| formula | symmetry | system | functional | remark | result |
|---|---|---|---|---|---|
| amorphous Al2O3 with 7.2 OH/nm² | - | reaction O-H* + MoO2Cl2 → O-MoO2Cl* + HCl at a full inhibitor layer of hexafluoroacetylacetone (enol) (bound by Hhfac + OH* → C5HO2F6* + H2O; 2.7 per nm²), 1.11 nm² cell, gas at 10 Pa | transition-state theory on ωB97M-V//r2SCAN+rVV10 | not checked against measurements; one patch of a glass that a learned potential made; the slab has a lower form; with estimated vibrations | base-10 logarithm of the per-site net rate in s⁻¹ at 250 °C, assuming no competing reactions -7.4; base-10 logarithm of the per-site net rate in s⁻¹ at 400 °C, assuming no competing reactions -6.0; base-10 logarithm of the per-site net rate in s⁻¹ at 550 °C, assuming no competing reactions -5.0 |
| surface dissociation step CH3C(CH2)NC* + * → CH2C(CH2)NC* + H* on Ni/Si-terminated NiSi(111) | - | - | RPBE//rev-vdW-DF2 | not checked against measurements; the surface itself rearranges | energy of reaction with all species adsorbed separately 0.18 eV |
| gas-phase dissociation PdCl2(PMe3)⁻ → PdCl2⁻ + PMe3 | - | - | ωB97M-V//ωB97X-D3(BJ) | not checked against measurements; far from the other functionals | fragmentation energy at 0 K 0.87 eV |
| otherwise H-covered Si0.75Ge0.25(001)-2×1 | - | reaction SiHCl3(g) → SiHCl2* + Cl* (dissociative adsorption) at the two atoms of one dimer (bare Si and bare Si), 2.41 nm² cell | r2SCAN+rVV10 | this method missed its lab check on barriers; one random arrangement of the alloy | activation barrier from the adsorbed state 0.19 eV; apparent activation energy (TS relative to the separated reactants) -0.16 eV; activation energy for the back reaction 2.28 eV; E_a,overall (largest energy increase from any state to a later one) 0.19 eV |
| amorphous SiO2 with 4.1 OH/nm² | - | reaction OH* + HCOOH → O2CH* + H2O, 1.45 nm² cell, gas at 10 Pa | transition-state theory on rev-vdW-DF2//r2SCAN+rVV10 | this method missed its lab check on sticking probabilities; a higher saddle may lie on the way; an unconfirmed saddle; one patch of a glass that a learned potential made; other bonds change too; the slab has a lower form; with estimated vibrations | base-10 logarithm of the per-site net rate in s⁻¹ at 150 °C, assuming no competing reactions -2.7; base-10 logarithm of the per-site net rate in s⁻¹ at 250 °C, assuming no competing reactions -2.4; base-10 logarithm of the per-site net rate in s⁻¹ at 350 °C, assuming no competing reactions -2.2; base-10 logarithm of the per-site net rate in s⁻¹ at 450 °C, assuming no competing reactions -2.0 |
| Pt | Fm-3m | - | PBEsol | not checked against measurements | bulk Sharvin conductance per unit area in the [100] direction at 300 K 2.19 ×10¹⁵ S/m² |
| the gas-phase dissociative ionization e⁻ + AsHF2 → AsF2⁺ + H + 2 e⁻ | - | - | CCSD(T)//ωB97X-D3(BJ) | not checked against measurements | thermochemical onset at 0 K 11.90 eV |
| monoclinic HfO2 | P21/c | S on O's site next to interstitial H, charge -1, at a 3-fold site of O, C1 symmetry, local vibrational mode: the 3rd highest of 3 | RPBE at r2SCAN's lattice | - | harmonic frequency 907 cm⁻¹ |